{"compound": "diamond-cubic Ge", "space_group": "No. 227", "system": "C(Ge)-N(Ge) associate, at the measured lattice, charge -2, spin 1/2, about C1 symmetry, nucleus: Ge with 3 Ge at 2.49 to 2.54 Å, 3.22 Å from the atom with the most spin", "method": "PBEsol on HSE06 geometries", "remark": "probably depends on the cell's size; rough, as it's sensitive to the k-mesh; the isotropic part lacks core polarization", "isotropic ⁷³Ge hyperfine coupling a [MHz]": -105, "axial ⁷³Ge hyperfine coupling b (A∥ = a + 2b) [MHz]": -3.69}